Compound	Space group	Functional	Remark	Result	expt.
delafossite AuAlO2	R-3m	MACE-MPA-0 (machine-learned potential)	-	shear modulus (Hill average) 72.19 GPa; Young's modulus (Hill average) 189.2 GPa; elastic constant C11 271.4 GPa; elastic constant C12 103.7 GPa; elastic constant C13 86.13 GPa; elastic constant C33 419.9 GPa	-
TaNbC2	P-6m2	SevenNet-l3i5 (machine-learned potential)	-	shear modulus (Hill average) 139.6 GPa; Young's modulus (Hill average) 361.9 GPa; elastic constant C11 454.4 GPa; elastic constant C12 193.6 GPa; elastic constant C13 165.6 GPa; elastic constant C33 756.6 GPa	-
CdHfAs2O8	I-4m2	GGA-PBEsol	-	shear modulus (Hill average) 61.47 GPa; Young's modulus (Hill average) 163.5 GPa; elastic constant C11 258.1 GPa; elastic constant C12 63.97 GPa; elastic constant C13 118.2 GPa	-
anatase-type SnO2	-	LDA	-	shear modulus (Hill average) 53.28 GPa; Young's modulus (Hill average) 143.5 GPa; elastic constant C11 295.4 GPa; elastic constant C12 74.13 GPa; elastic constant C13 115.0 GPa; elastic constant C33 212.1 GPa	SnO2 (P42/mnm): Young's modulus 263 GPa (298 K); SnO2 (rutile, P42/mnm): shear modulus 101.8 GPa
Pt4Ni4Ge3Si5	Pm	MACE-MPA-0 (machine-learned potential)	-	shear modulus (Hill average) 61.38 GPa; Young's modulus (Hill average) 162.3 GPa; Poisson's ratio (Hill average) 0.322	-
Ba2SeS	P4/mmm	PET-OMat-S (machine-learned potential)	-	shear modulus (Hill average) 22.26 GPa; Young's modulus (Hill average) 55.67 GPa; energy of mixing from BaS and BaSe in the Fm-3m structure 12.21 meV/atom; Poisson's ratio (Hill average) 0.250; longitudinal speed of sound in a polycrystal 3.852 km/s; transverse speed of sound in a polycrystal 2.224 km/s	-
Na3Ba3BiP2	P-6	SevenNet-l3i5 (machine-learned potential)	-	shear modulus (Hill average) 15.88 GPa; Young's modulus (Hill average) 40.55 GPa; highest zone-centre vibration of the computed cell 170.1 cm⁻¹; energy of mixing from NaBaP and NaBaBi in the P-62m structure 17.86 meV/atom; Poisson's ratio (Hill average) 0.277; longitudinal speed of sound in a polycrystal 3.458 km/s	-
KNiFeAs2	I-4m2	MACE-MPA-0 (machine-learned potential)	-	shear modulus (Hill average) 20.04 GPa; Young's modulus (Hill average) 51.85 GPa; elastic constant C11 79.87 GPa; elastic constant C12 32.37 GPa; elastic constant C13 31.63 GPa; elastic constant C33 44.24 GPa	-
BVS4	I-4	GGA-PBEsol	-	shear modulus (Hill average) 11.52 GPa; Young's modulus (Hill average) 29.75 GPa; elastic constant C11 33.46 GPa; elastic constant C12 7.39 GPa; elastic constant C13 24.48 GPa	-
Cd5S2SeTe2	R3m	Stillinger-Weber (force field)	-	shear modulus (Hill average) 26.68 GPa; Young's modulus (Hill average) 67.83 GPa; elastic constant C11 83.80 GPa; elastic constant C12 30.72 GPa; elastic constant C13 30.11 GPa; elastic constant C33 95.94 GPa	-
ScInO3	Pna2_1	MACE-MPA-0 (machine-learned potential)	-	shear modulus (Hill average) 73.92 GPa; Young's modulus (Hill average) 192.6 GPa; highest zone-centre vibration of the computed cell 598.7 cm⁻¹; energy of mixing from In2O3 and Sc2O3 in the Pbcn structure 17.84 meV/atom; Poisson's ratio (Hill average) 0.303; longitudinal speed of sound in a polycrystal 6.797 km/s	-
InGaSeTe	R3m	PET-OMat-S+D3(BJ) (machine-learned potential)	-	shear modulus (Hill average) 15.55 GPa; Young's modulus (Hill average) 38.81 GPa; elastic constant C11 60.52 GPa; elastic constant C12 20.21 GPa; elastic constant C13 10.71 GPa; elastic constant C33 36.83 GPa	-
zinc-blende SiGe	F-43m	GGA-PBEsol	-	shear modulus (Hill average) 57.17 GPa; Young's modulus (Hill average) 138.8 GPa; elastic constant C11 137.8 GPa; elastic constant C12 52.43 GPa; elastic constant C44 69.50 GPa; Poisson's ratio (Hill average) 0.214	-
TiMoN2	P-3m1	MACE-MPA-0 (machine-learned potential)	-	shear modulus (Hill average) 164.7 GPa; Young's modulus (Hill average) 428.7 GPa; elastic constant C11 578.6 GPa; elastic constant C12 233.1 GPa; elastic constant C13 230.6 GPa; elastic constant C33 709.4 GPa	-
FeCo3Pd2	P3m1	EAM (force field)	-	shear modulus (Hill average) 54.84 GPa; Young's modulus (Hill average) 148.8 GPa; elastic constant C11 251.9 GPa; elastic constant C12 155.0 GPa; elastic constant C13 114.7 GPa; elastic constant C33 279.8 GPa	-
Mg8S6SeTe	Cm	SevenNet-l3i5+D3(BJ) (machine-learned potential)	-	shear modulus (Hill average) 16.06 GPa; Young's modulus (Hill average) 43.88 GPa; highest zone-centre vibration of the computed cell 389.7 cm⁻¹; Poisson's ratio (Hill average) 0.366; longitudinal speed of sound in a polycrystal 5.427 km/s; transverse speed of sound in a polycrystal 2.493 km/s	-
Si4Sn3Ge	Fmm2	PET-OMat-S (machine-learned potential)	-	shear modulus (Hill average) 34.53 GPa; Young's modulus (Hill average) 86.17 GPa; highest zone-centre vibration of the computed cell 412.4 cm⁻¹; energy of mixing from SiGe and SiSn in the Pmma structure 8.561 meV/atom	-
spinel ZnIn2O4	Fd-3m	AM05	-	shear modulus (Hill average) 57.97 GPa; Young's modulus (Hill average) 153.6 GPa; elastic constant C11 204.3 GPa; elastic constant C12 116.6 GPa; elastic constant C44 69.89 GPa; Poisson's ratio (Hill average) 0.325	-
TaNb3N4	Imm2	SevenNet-0 (machine-learned potential)	-	shear modulus (Hill average) 93.84 GPa; Young's modulus (Hill average) 255.3 GPa; Poisson's ratio (Hill average) 0.360; longitudinal speed of sound in a polycrystal 6.631 km/s; transverse speed of sound in a polycrystal 3.099 km/s; elastic Debye temperature 467.7 K	-
WMoGeSi3	Amm2	PET-OMat-S (machine-learned potential)	-	shear modulus (Hill average) 147.7 GPa; Young's modulus (Hill average) 354.0 GPa; Poisson's ratio (Hill average) 0.199; longitudinal speed of sound in a polycrystal 6.755 km/s; transverse speed of sound in a polycrystal 4.142 km/s; elastic Debye temperature 564.2 K	-
AgBiOTe	P4/nmm	GGA-PBEsol	-	shear modulus (Hill average) 34.80 GPa; Young's modulus (Hill average) 90.56 GPa; elastic constant C11 127.9 GPa; elastic constant C12 64.42 GPa; elastic constant C13 52.96 GPa; elastic constant C33 97.23 GPa	-
HfTa2Ge6	C222	SevenNet-l3i5 (machine-learned potential)	-	shear modulus (Hill average) 72.24 GPa; Young's modulus (Hill average) 183.0 GPa; Poisson's ratio (Hill average) 0.267; longitudinal speed of sound in a polycrystal 4.615 km/s; transverse speed of sound in a polycrystal 2.603 km/s; elastic Debye temperature 336.0 K	-
Fe3NiO4	Pm-3m	SevenNet-l3i5 (machine-learned potential)	-	shear modulus (Hill average) 37.76 GPa; Young's modulus (Hill average) 103.8 GPa; highest zone-centre vibration of the computed cell 340.6 cm⁻¹; energy of mixing from FeO and NiO in the Fm-3m structure 94.37 meV/atom; Poisson's ratio (Hill average) 0.375; longitudinal speed of sound in a polycrystal 5.707 km/s	-
InGaAl4N6	Cm	PET-OMAD-S+D3(BJ) (machine-learned potential)	-	shear modulus (Hill average) 91.46 GPa; Young's modulus (Hill average) 236.0 GPa; highest zone-centre vibration of the computed cell 803.6 cm⁻¹; energy of mixing from GaAl2N3 and InAl2N3 in the Cmc21 structure 9.490 meV/atom	-
Mo2GeSi3	Amm2	PET-MAD-S 1.6 (machine-learned potential)	-	shear modulus (Hill average) 173.0 GPa; Young's modulus (Hill average) 395.0 GPa; Poisson's ratio (Hill average) 0.141; longitudinal speed of sound in a polycrystal 7.670 km/s; transverse speed of sound in a polycrystal 4.956 km/s; elastic Debye temperature 676.7 K	-
InAlAsBi	Cm	PET-OMat-S+D3(BJ) (machine-learned potential)	-	shear modulus (Hill average) 23.40 GPa; Young's modulus (Hill average) 60.29 GPa; Poisson's ratio (Hill average) 0.288; longitudinal speed of sound in a polycrystal 3.672 km/s; transverse speed of sound in a polycrystal 2.003 km/s; elastic Debye temperature 213.3 K	-
In2GaPAs2	P3m1	GGA-PBEsol	doubtful	shear modulus (Hill average) 30.05 GPa; Young's modulus (Hill average) 77.70 GPa; elastic constant C11 105.2 GPa; elastic constant C12 45.95 GPa; elastic constant C13 34.60 GPa; elastic constant C33 122.4 GPa	-
Ga5P3As2	R3m	PET-MAD-S 1.6 (machine-learned potential)	-	shear modulus (Hill average) 45.44 GPa; Young's modulus (Hill average) 112.5 GPa; elastic constant C11 140.4 GPa; elastic constant C12 41.34 GPa; elastic constant C13 32.37 GPa; elastic constant C33 150.6 GPa	-
FeCoNi	P3m1	SevenNet-0 (machine-learned potential)	-	shear modulus (Hill average) 44.59 GPa; Young's modulus (Hill average) 120.2 GPa; elastic constant C11 245.7 GPa; elastic constant C12 83.68 GPa; elastic constant C13 64.77 GPa; elastic constant C33 267.2 GPa	FeCoNi (Fm-3m): shear modulus 60 GPa (polycrystal); FeCoNi (fcc, Fm-3m): Young's modulus 162.3 GPa (tensile test)
Ni3Sn2Sb2	C2/m	SevenNet-0 (machine-learned potential)	-	shear modulus (Hill average) 13.37 GPa; Young's modulus (Hill average) 37.82 GPa	-
In3GaSb4	Cm	GGA-PBE	doubtful	shear modulus (Hill average) 17.46 GPa; Young's modulus (Hill average) 45.47 GPa; Poisson's ratio (Hill average) 0.302; Vickers hardness (empirical estimate) 2.636 GPa; longitudinal speed of sound in a polycrystal 3.387 km/s; transverse speed of sound in a polycrystal 1.804 km/s	-
rock-salt AlP	Fm-3m	GFN1-xTB (tight binding)	-	shear modulus (Hill average) 40.71 GPa; Young's modulus (Hill average) 105.8 GPa; elastic constant C11 167.0 GPa; elastic constant C12 48.74 GPa; elastic constant C44 31.58 GPa; Poisson's ratio (Hill average) 0.300	-